Calculated properties

According to DFT-r2SCAN, hexagonal LiAuSn [P6_3/mmc] has a ΔE_f of -0.4 eV per atom.

At the DFT-PBEsol level, La6IrIn2 [P-62m] shows a ΔE_f of -0.4 eV per atom.

At the DFT-r2SCAN level, monoclinic Nd2Ti4O11 [C2/c] shows a ΔE_f of -3.5 eV per atom.

At the DFT-r2SCAN level, cubic Zr4CN3 [Pm-3m] shows a ΔE_f of -1.7 eV per atom.

At the DFT-r2SCAN level, Mg3Ag12Cd3Al2 [R-3m] shows a ΔE_f of -0.1 eV per atom.

According to DFT-PBEsol, Sc2ZrAlC2 [P63/mmc] has a ΔE_f of -0.6 eV per atom.

At the DFT-r2SCAN level, tetragonal PdPt4Cd4 [I4/mmm] shows a ΔE_f of -0.3 eV per atom.

At the DFT-r2SCAN level, cubic Mg3Pd4Pb [Im-3m] shows a ΔE_f of -0.6 eV per atom.

According to r2SCAN+rVV10, orthorhombic RbSnCl3 (rubidium tin trichloride) [Cmcm] has a ΔE_f of -1.7 eV per atom.

At the r2SCAN+rVV10 level, monoclinic In2(CN2)3 [C2/m] shows a ΔE_f of -0.1 eV per atom.

At the DFT-r2SCAN level, hexagonal RbCdSb [P6_3/mmc] shows a ΔE_f of -0.5 eV per atom.

At the r2SCAN+rVV10 level, monoclinic Rb2Tl2TiO4 [P2_1/c] shows a ΔE_f of -1.9 eV per atom.

According to DFT-r2SCAN, rhombohedral Ba2PbThO6 [R-3] has a ΔE_f of -2.8 eV per atom.

According to optB86b-vdW, InI [Cmcm] has a ΔE_f of -0.5 eV per atom. Measurements on it find a formation enthalpy of -116.3 kJ/mol, or -0.6027 eV/atom (298 K).

According to r2SCAN+rVV10, orthorhombic CsSb2Br5Cl2 [Fmm2] has a ΔE_f of -1.1 eV per atom.

At the r2SCAN+rVV10 level, tetragonal YbTe2 [P4/nmm] shows a ΔE_f of -1.2 eV per atom.